Calculated properties

HSE06 gives an O vacancy with added H near the interface of amorphous La2O3 on amorphous HfO2 (0.5 Å into the amorphous HfO2 from interface 1) (remark: one site in one model; the passivant doesn't stay bonded at the defect; includes a wider rearrangement of the stack; this method missed its lab check) a (+3/+1) charge transition level above the a-La2O3 VBM of 2.64 eV.